Simulation summary

formula, symmetry, system, method, remark, formation energy [eV/atom]
SrY2S3, P-3m1, started as P-3m1 (form 1), HSE06, doubtful: it includes the strain energy of another functional's geometry, -2.20
hexagonal GaPdZr, "P63/mmc, no. 194", -, HSE06, -, -0.85
rhombohedral HgO8S2Sr, "R-3, no. 148", -, WC, doubtful: it includes the strain energy of another functional's geometry, -1.65
trigonal CCrN2Nb2, "P-3m1, no. 164", -, PBEsol, -, -0.81